Al2BiSb (I-42d, #122); r2SCAN+rVV10; mass per unit volume: 5.24 g/cm3; energy relative to the most stable decomposition products: 14 meV atom⁻¹; cohesive energy Ec: 3.31 eV/atom
HfTiO4 (hafnium titanate) (P2/c, #13); r²SCAN; mass per unit volume: 7.26 g/cm3; energy relative to the most stable decomposition products: 20 meV atom⁻¹ [lab value: HfTiO4 (Pbcn): density = 7.21 g/cm³]
AlO2H (R-3m, #166); r²SCAN; mass per unit volume: 3.27 g/cm3; cohesive energy Ec: 5.37 eV/atom [lab value: AlO2H (diaspore, Pnma): density = 3.377 g/cm³ (X-ray)]
AlGeSi3Te (R-3m, #166); r2SCAN+rVV10; mass per unit volume: 3.63 g/cm3; energy relative to the most stable decomposition products: 15 meV atom⁻¹; cohesive energy Ec: 4.28 eV/atom